Calculated properties

Task: estimate the HSE result for HoVO3 in Pnma.
Answer: calculated density 7.91 g/cm^3 and formation energy with respect to competing phases -29 meV atom⁻¹

Q: What does r²SCAN+rVV10 give for Sr6Sb3O2 in I4/mmm?
A: The calculated density is 4.68 g/cm^3, the formation energy with respect to competing phases is 72 meV atom⁻¹, the cohesive energy E$_c$ is 4.21 eV atom⁻¹ and the density of states at the Fermi level is 0.50 per eV per atom.

Q: What does r²SCAN give for HfBe2 in P6/mmm?
A: The calculated density is 8.34 g/cm^3, the formation energy with respect to competing phases is 2 meV atom⁻¹, the cohesive energy E$_c$ is 4.88 eV atom⁻¹ and the density of states at the Fermi level is 0.49 per eV per atom.
Experiment gives it a density of 8.322 g/cm³ (X-ray density).

Task: estimate the r²SCAN result for SrPd2Ag3 in P6/mmm.
Answer: calculated density 8.56 g/cm^3, formation energy with respect to competing phases 8 meV atom⁻¹, cohesive energy E$_c$ 3.44 eV atom⁻¹ and density of states at the Fermi level 0.29 per eV per atom

Q: What does r²SCAN0 give for Sr4Ca11CuO16 in I4/mmm?
A: The calculated density is 4.03 g/cm^3 and the formation energy with respect to competing phases is 95 meV atom⁻¹.

Q: What does r²SCAN give for Rb$_2$LaIO$_6$ in R$\bar{3}$m?
A: The calculated density is 4.96 g/cm^3, the formation energy with respect to competing phases is 71 meV atom⁻¹ and the cohesive energy E$_c$ is 4.14 eV atom⁻¹.

Task: estimate the r²SCAN+rVV10 result for La$_2$C$_2$Cl in C2/c.
Answer: calculated density 5.41 g/cm^3, formation energy with respect to competing phases -52 meV atom⁻¹, cohesive energy E$_c$ 6.22 eV atom⁻¹ and density of states at the Fermi level 0.28 per eV per atom

Q: What does r²SCAN give for Ti$_2$ReRu in P4/mmm?
A: The calculated density is 10.81 g/cm^3, the formation energy with respect to competing phases is 20 meV atom⁻¹, the cohesive energy E$_c$ is 6.44 eV atom⁻¹ and the density of states at the Fermi level is 0.74 per eV per atom.

Task: estimate the rev-vdW-DF2 result for SbTe$_2$ in C2/m.
Answer: calculated density 6.20 g/cm^3 and formation energy with respect to competing phases 41 meV atom⁻¹

Task: estimate the r²SCAN+rVV10 result for Ta$_8$Ru in R$\bar{3}$.
Answer: calculated density 16.52 g/cm^3, formation energy with respect to competing phases 17 meV atom⁻¹, cohesive energy E$_c$ 8.30 eV atom⁻¹ and density of states at the Fermi level 0.95 per eV per atom

Task: estimate the r²SCAN+rVV10 result for Ga$_5$As$_3$Te$_3$ in Cm.
Answer: calculated density 5.52 g/cm^3, formation energy with respect to competing phases 26 meV atom⁻¹ and cohesive energy E$_c$ 3.27 eV atom⁻¹

Q: What does r²SCAN+rVV10 give for La2Ni2Ir in Immm?
A: The calculated density is 10.07 g/cm^3, the formation energy with respect to competing phases is 23 meV atom⁻¹, the cohesive energy E$_c$ is 5.63 eV atom⁻¹ and the density of states at the Fermi level is 0.91 per eV per atom.

Q: What does r²SCAN give for BaZn$_2$O$_3$ in Cmc2$_1$?
A: The calculated density is 5.86 g/cm^3, the formation energy with respect to competing phases is 8 meV atom⁻¹ and the cohesive energy E$_c$ is 4.27 eV atom⁻¹.

Q: What does r²SCAN give for CaHf4N6 in Cmcm?
A: The calculated density is 10.01 g/cm^3, the formation energy with respect to competing phases is -8 meV atom⁻¹ and the cohesive energy E$_c$ is 7.02 eV atom⁻¹.

Q: What does r²SCAN give for Ba$_6$La$_2$Fe$_4$O$_{15}$ in Cc?
A: The calculated density is 5.97 g/cm^3, the formation energy with respect to competing phases is -13 meV atom⁻¹ and the cohesive energy E$_c$ is 5.69 eV atom⁻¹.

Q: What does r²SCAN+rVV10 give for lead zirconate (PbZrO$_3$) in R$\bar{3}$?
A: The calculated density is 7.00 g/cm^3, the formation energy with respect to competing phases is 89 meV atom⁻¹ and the cohesive energy E$_c$ is 6.23 eV atom⁻¹.
As measured, PbZrO3 (Pbam) has a density of 8.3 g/cm³.

Q: What does r²SCAN give for LaZnGeO in P4/nmm?
A: The calculated density is 6.35 g/cm^3, the formation energy with respect to competing phases is 35 meV atom⁻¹, the cohesive energy E$_c$ is 4.78 eV atom⁻¹ and the density of states at the Fermi level is 0.31 per eV per atom.

Task: estimate the r²SCAN result for LiIrO3 in Pmma.
Answer: calculated density 7.97 g/cm^3, cohesive energy E$_c$ 4.69 eV atom⁻¹ and density of states at the Fermi level 0.291 per eV per atom

Task: estimate the r²SCAN result for ScPt$_7$ in Fm$\bar{3}$m.
Answer: calculated density 18.83 g/cm^3, formation energy with respect to competing phases 26 meV atom⁻¹, cohesive energy E$_c$ 6.03 eV atom⁻¹ and density of states at the Fermi level 1.06 per eV per atom

Task: estimate the r²SCAN result for rock-salt titanium carbide.
Answer: calculated density 4.91 g/cm^3, cohesive energy E$_c$ 7.13 eV atom⁻¹ and density of states at the Fermi level 0.124 per eV per atom
Experiment gives it a density of 4.93 g/cm³ (fcc) and a cohesive energy of 7.3 eV per atom (rock salt).

Task: estimate the DFT-LDA result for Ti$_2$GeSi$_3$ in C222$_1$.
Answer: calculated density 5.03 g/cm^3, formation energy with respect to competing phases 21 meV atom⁻¹ and density of states at the Fermi level 0.37 per eV per atom

Q: What does r²SCAN give for Zr$_2$Ta$_3$Ge$_4$ in P2$_1$/c?
A: The calculated density is 10.77 g/cm^3, the formation energy with respect to competing phases is -54 meV atom⁻¹, the cohesive energy E$_c$ is 6.32 eV atom⁻¹ and the density of states at the Fermi level is 0.33 per eV per atom.

Task: estimate the r²SCAN+rVV10 result for Hf$_2$Se$_3$S$_3$ in Pm.
Answer: calculated density 6.39 g/cm^3, formation energy with respect to competing phases 63 meV atom⁻¹ and cohesive energy E$_c$ 5.09 eV atom⁻¹

Task: estimate the r²SCAN result for Y$_3$GaN$_2$ in P6$_3$/mmc.
Answer: calculated density 5.59 g/cm^3, formation energy with respect to competing phases 117 meV atom⁻¹, cohesive energy E$_c$ 5.57 eV atom⁻¹ and density of states at the Fermi level 0.33 per eV per atom